Computed values

Compound & Space group & Theory & Remark & Enthalpy of formation [eV per atom] \\
\hline
Ba$_2$SrCaCd & P4/mmm & HSE06 & doubtful: it includes the strain energy of another functional's geometry & 0.0 \\
Sr$_2$PtPd$_3$ & R$\bar{3}$m & r²SCAN+SOC & - & -0.7 \\